DFT results

1. monoclinic Fe4Pt2Pd3 (C2/m, No. 12): HLE17 magnetization M 1.55 μB/atom
2. rhombohedral Ni3Cu2 (R-3m, No. 166), (10-11) surface plane, 6.4 Å thin film: r²SCAN magnetization M 0.47 μB/atom
3. cubic ordered Mn3Si0.25Ge0.75 (Pm-3m, No. 221): GGA-PBEsol (remark: doubtful) magnetization M 0.26 μB/atom
4. RhMnSe4 (P2/m), sheet, 2 layers: MS0 magnetization M 0.46 μB/atom
5. NiAlS2 (I-42d): r²SCAN magnetization M 0.25 μB/atom
6. GdAlO3 perovskite (Pnma), (100) surface, 8.0 Å film: EV93 magnetization M 1.40 μB/atom
7. FeCo4Ir7 (P2/m): HSEsol magnetization M 1.10 μB/atom
8. MnPt2Ni4 (P-1): r²SCAN magnetization M 1.08 μB/atom